Q: What does PBE give for a (11$\bar{2}$0)-oriented surface of hexagonal Y$_2$SSe$_2$ (space group No. 187) (8.8 Å thick film)?
A: The electron affinity is 3.31 eV.

Task: estimate the r2SCAN result for a (11$\bar{2}$0)-oriented surface of rhombohedral Al$_5$N$_2$P$_2$As (space group No. 160) (7.1 Å thick film).
Answer: electron affinity 3.79 eV

Task: estimate the PBEsol result for the (010) surface of Zn2SSe (space group Pmc21) (13.7 Å film).
Answer: electron affinity 4.15 eV

Task: estimate the LAK result for a 2D form of rhombohedral Hf$_2$ZrS$_6$ (space group No. 148) (1-layer).
Answer: electron affinity 5.10 eV